Within RPBE//rev-vdW-DF2, an adlayer of vtms on Al/Cu-terminated θ-CuAl2(101) (1.88 nm² cell, vtms: vinyltrimethylsilane, SiC5H12) (remark: not checked against measurements; the surface itself rearranges) is found to have a mean adsorption energy per adsorbate at 3.2 per nm² (negative values mean binding) of 0.96 eV.

an adlayer of AlCl on Al-terminated D023-ZrAl3(110) (1.47 nm² cell) was studied in r²SCAN+rVV10//rev-vdW-DF2 (remark: not checked against measurements), where its mean adsorption energy per adsorbate at 9.5 per nm² (negative values mean binding) equals -2.31 eV.

Within optB88-vdW//rev-vdW-DF2, an overlayer of CO on Al-terminated Ni2Al3(10-11) (in-plane cell area 1.21 nm²) (remark: not checked against measurements; a forced packing, past saturation) is found to have a mean adsorption energy per adsorbate at 13.2 per nm² (negative values mean binding) of -0.69 eV.

an adlayer of NO on Si/Ti-terminated Ti5Si3(0001) (1.44 nm² cell) was studied in rev-vdW-DF2 (remark: not checked against measurements; the surface itself rearranges; at best metastable in rev-vdW-DF2; the program warned about an electronic state; may be far too high, as forms that rebuild the surface were set aside), where its mean adsorption energy per adsorbate at 9.0 per nm² (negative values mean binding) equals -2.63 eV.

an overlayer of CO on Al-terminated NiAl(100) (in-plane cell area 1.0 nm²) was studied in optB88-vdW//rev-vdW-DF2 (remark: not checked against measurements), where its mean adsorption energy per adsorbate at 1.0 per nm² (negative values mean binding) equals -1.85 eV, its mean adsorption energy per adsorbate at 3.0 per nm² (negative values mean binding) equals -1.74 eV, its mean adsorption energy per adsorbate at 4.0 per nm² (negative values mean binding) equals -1.71 eV, its mean adsorption energy per adsorbate at 5.0 per nm² (negative values mean binding) equals -1.55 eV, its mean adsorption energy per adsorbate at 10.0 per nm² (negative values mean binding) equals -1.04 eV and its mean adsorption energy per adsorbate at 12.1 per nm² (negative values mean binding) equals -0.97 eV.